Simulation summary

bare Ir(111), Pt atom (bonded to 6 C) of intact adsorbed Pt(MeCp)Me3, coverage 0.98 per nm² by r2SCAN+rVV10 -> shortest bond length Pt-C 2.03 Å, longest bond length Pt-C 2.50 Å, height above the adsorbate-free surface's top heavy atom 4.5 Å